Calculated properties

When substitutional Ca on the Ga site paired with substitutional F on the N site in wurtzite GaN (charge 0, spin 1/2, about C1 symmetry, nucleus: Ga with 4 N at 1.93 to 1.95 Å, 3.12 Å from the atom with the most spin) is calculated with r2SCAN on HSE06 geometries (remark: this charge is never the stable one; the isotropic part lacks core polarization; in a test radical the isotropic part was over 25% off the all-electron value), the isotropic ⁶⁹Ga hyperfine coupling a is 101 MHz and the axial ⁶⁹Ga hyperfine coupling b (A∥ = a + 2b) is 4.27 MHz.